zinc-blende GaP (space group F-43m), Hg on Ga's site, charge -1, atom: P with 3 Ga at 2.32 Å and 1 Hg at 2.49 Å, 2.5 Å from the defect
functional: r²SCAN ΔSCF
remark: such values missed their lab check, which had only other elements; one k-point can split like atoms by about 0.3 eV
P 2p core-level binding energy shift from the defect-free crystal: -0.62 eV
initial-state component of the phosphorus 2p XPS chemical shift, referenced to the defect-free host: -0.58 eV
core-hole screening component of the phosphorus 2p XPS chemical shift vs. the defect-free crystal: -0.04 eV